Calculated properties

* α-quartz SiO2(0001) with 9.7 geminal silanols per nm², C atom (in CF2; bonded to 2 F, and to O and Si of the surface) of reacted CF2 (turned into CHF2O (with OH from the slab, on Si)), coverage 0.70 per nm²: r2SCAN ΔSCF on r2SCAN+rVV10 geometries (remark: not checked against measurements; other products may be lower) XPS chemical shift of C 1s vs. C bonded to 2 F in CF2(g) -2.22 eV, initial-state contribution to the C 1s core-level shift relative to C bonded to 2 F in gas-phase CF2 0.19 eV, final-state effect on the C 1s core-electron binding energy shift from C bonded to 2 F in gaseous CF2 -2.41 eV
* Mo(110) surface reaction step MoF6(s) + AlH2(s) → MoF5(s) + AlH2F(s), with (s) denoting an adsorbed surface species: r2SCAN+rVV10//rev-vdW-DF2 (remark: this method puts whole depositions too far uphill; an adsorbed state has a lower form, perhaps behind a barrier) reaction energy at infinite separation of the adsorbed species -2.71 eV
* amorphous In-Ga-Zn oxide (In:Ga:Zn = 3:1:1), Ga atom (neighbours O at 1.86, 1.87, 1.94 and 1.96 Å; H at 1.67 Å; nearest metal Ga at 3.07 Å; 1.67 Å from the defect) at interstitial H (charge -1; as H on metal; nearest metals Ga at 1.7 Å, In at 1.8 Å, Zn at 2.7 Å, In at 3.2 Å and In at 3.3 Å): DFT (r2SCAN) (remark: not checked against measurements; a learned potential made the glass; usually not the lowest form at this charge; without the cell's charged background, about 0.2 eV higher per unit of positive charge; with the core hole its sign may differ) initial-state Ga 1s core-level shift (CLS) from the mean Ga binding energy in the defect-free film -0.14 eV, initial-state chemical shift of the Ga 1s XPS binding energy from the same atom's defect-free value -0.27 eV
* h-BN [P63/mmc], interstitial Ta: r2SCAN+rVV10 with HSE06 band edges (remark: a lower state may be missing; spin-orbit coupling matters here, and is left out; less sure for a partly filled d or f shell; the host's gap may be too narrow) (1+/0) CTL above the VBM 3.00 eV, (1+/0) CTL below the CBM 2.51 eV, (0/1-) CTL above the VBM 4.55 eV, (0/1-) CTL below the CBM 0.96 eV
* the gas-phase dissociative electron attachment e⁻ + ZrOBr2 → ZrBr2⁻ + O: r2SCAN-D4//ωB97X-D3(BJ) (remark: not checked against measurements; a ground state's spin is unsure) thermochemical reaction threshold ΔE(0 K) 6.39 eV
* an intermediate of the gas-phase ligand exchange HfCl4 + BH3 → HfHCl3 + BH2Cl, singlet, with both the old and the new bonds: r2SCAN-D4//ωB97X-D3(BJ) (remark: not checked against measurements) ΔH(298 K) relative to separated reactants -80.9 kJ/mol
* PdSi (palladium monosilicide) [Pnma], Pd randomly substituted for Si, 6.2 per 100 lattice sites, or 12% of the Si sites, atoms at rest, averaged over directions: PBEsol + Kubo-Greenwood (remark: not checked against measurements; a cell changed shape, which a film might not allow) ρ_res 95.7 μΩ·cm, residual electrical resistivity normalized by defect concentration 15 μΩ cm per % of sites
* bond scission of adsorbed CH2C(CH)OH that gives CH2C(CH)O* and H* on nickel (111): rev-vdW-DF2 (remark: not checked against measurements) reaction energy at infinite separation of the adsorbed species 0.10 eV
* gas-phase elimination of atomic chlorine from HfCl(OH)2⁺ yielding Hf(OH)2⁺: ωB97M-V//ωB97X-D3(BJ) (remark: not checked against measurements) energy of dissociation at 0 K 4.83 eV
* CoSi2 (cobalt disilicide) [Fm-3m], fluorite-type structure, under a constant hydrostatic pressure of 4 GPa, in tension along [100], other stresses relaxed, stress and strain counted from the hydrostatic state: DFT (r2SCAN) (remark: run without spin, though a magnetic state lies lower at the highest stress; past the first instability in r2SCAN) ρv² of the slowest elastic wave at 15% elongation 4.5 GPa, ρv² of the slowest elastic wave at 17.5% elongation -2.6 GPa, ρv² of the slowest elastic wave at 20% elongation -3.1 GPa, ρv² of the slowest elastic wave at 32.5% elongation 48.9 GPa, ρv² of the slowest elastic wave at 50% elongation 5.4 GPa
* gas-phase dissociative ionization e⁻ + ZnMe2(OMe2) → ZnMe(OMe2)⁺ + CH3 + 2 e⁻: ωB97M-V//ωB97X-D3(BJ) (remark: not checked against measurements) thermochemical reaction threshold ΔE(0 K) 8.40 eV
* gas-phase dissociative ionization e⁻ + InMe(dmp) → In(dmp) + CH3⁺ + 2 e⁻, dmp: 3-dimethylaminopropyl: r2SCAN-D4//ωB97X-D3(BJ) (remark: not checked against measurements) thermochemical reaction threshold ΔE(0 K) 11.36 eV
* clean Si(001)-2×1, band of the umbrella of CH3 bonded to Si (one mode per cell) at the reacting site after the step SiH3CH3(g) → SiH2CH3* + H* (at the two atoms of one dimer (bare Si and bare Si)), 2.4 nm² cell: r2SCAN+rVV10 (remark: the product may have lower forms) harmonic frequency 1265 cm⁻¹, harmonic wavenumber after deuteration (H → D) 992 cm⁻¹
* amorphous InGaZnO4 quenched at 3 K/ps, O atom (bonded to 1 In and 3 Zn; 3.41 Å from the defect) at interstitial H (charge -1; as H on metal; nearest metals Zn at 1.6 Å, Zn at 1.7 Å, Ga at 2.7 Å, In at 2.9 Å and In at 3.3 Å): DFT (r2SCAN) (remark: such values missed their lab check; a learned potential made the glass; usually not the lowest form at this charge) C_Q (e²qQ/h) of ¹⁷O -3.21 MHz, η_Q 0.50
* an isolated pair of neutral Na and K atoms, lowest electronic state found, spin-unrestricted: scalar-relativistic r2SCAN N↑ − N↓ at 1.6 Å separation 0.00, N↑ − N↓ at 1.8 Å separation 0.00, N↑ − N↓ at 2 Å separation 0.00, N↑ − N↓ at 2.2 Å separation 0.00, N↑ − N↓ at 2.4 Å separation 0.00, N↑ − N↓ at 2.6 Å separation 0.00
* Al(CH3)3F* + RuF4* → Al(CH3)2F* + Ru(CH3)F4* on RuAl(100) (Al termination): harmonic transition-state theory on optB88-vdW//rev-vdW-DF2 (remark: the same calculation in rev-vdW-DF2 missed its lab check on barriers; the barrier may be too low, as DFT didn't follow the whole path; only an estimate, as no saddle converged) log10 of the forward rate coefficient in s⁻¹ per surface site at 200 °C, for unit coverages of the reactants 3.1, log10 of the forward rate coefficient in s⁻¹ per surface site at 300 °C, for unit coverages of the reactants 4.9, log10 of the forward rate coefficient in s⁻¹ per surface site at 400 °C, for unit coverages of the reactants 6.1, log10 k_b (s⁻¹ per site, unit coverages) at 300 °C 4.6
* the gas-phase reaction Zr(OtBu)4 → Zr(OH)(OtBu)3 + Me2C=CH2: PBE0-D3(BJ) imaginary frequency of the transition state (absolute value) 1396 cm⁻¹, d(C-H) of the breaking bond in the transition state 1.233 Å, d(O-C) of the breaking bond in the transition state 2.210 Å, O···H separation in the TS structure for the nascent bond 1.460 Å
* monoclinic hafnium oxide [P21/c], vacancy-assisted diffusion of substitutional fluorine on oxygen sites, path: the lowest for long-range travel within one plane, charge +3: DFT (PBEsol) (remark: the pair may not be bound; a rival form or path lies close; not checked against measurements) lowest principal component of the activation elastic dipole tensor, transition state minus the orientation average of the ground state (positive if the crystal expands) -8.5 eV, intermediate principal value of the saddle-point elastic dipole tensor relative to the orientation-averaged ground state (positive = expansive) -1.7 eV, max. principal value of the migration dipole tensor, transition state minus orientational average of the ground state (> 0 for expansion) 1.8 eV
* *SiCl3OCH3 → *CH3O + *SiCl3 on the Si-terminated (10-12) facet of NbSi2: rev-vdW-DF2 (remark: DFT didn't follow the whole path) O–Si distance in the transition state, breaking bond 1.75 Å, magnitude of the imaginary vibrational wavenumber at the saddle point, slab kept rigid 33 cm⁻¹, net charge on the adsorbate at the saddle point (Bader partitioning) -0.40 e, ZPE correction to the forward barrier -0.02 eV
* gas-phase dissociative ionization e⁻ + Y(OMe)3 → Y(OMe)2 + OCH3⁺ (rearranged) + 2 e⁻: B2GP-PLYP-D3(BJ)//ωB97X-D3(BJ) (remark: not checked against measurements) thermochemical reaction threshold ΔE(0 K) 11.89 eV
* PH3⁺ + AgCl + 2e⁻ fragmentation channel of gas-phase AgCl(PH3) under electron impact: PBE0-D3(BJ)//ωB97X-D3(BJ) (remark: not checked against measurements) thermochemical reaction threshold ΔE(0 K) 11.09 eV
* tungsten-doped R3m InGaZnO4 with a dopant concentration of 3.1×10²¹ cm⁻³ (25% of the gallium sites), crystal with Ga and Zn in separate layers, periodic array of neutral dopants, at the undoped r2SCAN lattice, site symmetry m, no spin-orbit coupling: TASK on r2SCAN geometries (remark: not checked against measurements; another form is close in energy, and other methods may prefer it; dopant states pin the Fermi level, so the carrier count is an estimate) energy shift upon doping of the lowest majority-spin level of the split conduction band minimum -0.631 eV, majority-spin spectral weight of the lowest CBM sublevel 56 %, shift ΔE of the second-lowest CBM-derived majority-spin level upon doping 0.494 eV, spectral weight of the second-lowest level into which the conduction band edge splits (majority spin) 11 %, shift on doping of the third-lowest level into which the conduction band edge splits (majority spin) 0.841 eV, spectral weight of the third-lowest level into which the conduction band edge splits (majority spin) 28 %
* pristine α-Al2O3(0001), surface Al atom (bonded to 6 O; 0.7 Å below the adsorbate-free surface's top heavy atom) beside the adsorbed product of the step SiMe3Cl → SiMe3* + Cl*, coverage 0.73 per nm²: r2SCAN on r2SCAN+rVV10 geometries (remark: the product may have lower forms) ground-state q_Bader(Al) 2.49 e, final-state partial charge on Al from Bader analysis, including the charge of the core hole 2.92 e
* gas-phase dissociative electron attachment e⁻ + SiMe3(OH) → SiMe3 + OH⁻: B2GP-PLYP-D3(BJ)//ωB97X-D3(BJ) (remark: not checked against measurements) thermochemical reaction threshold ΔE(0 K) 3.81 eV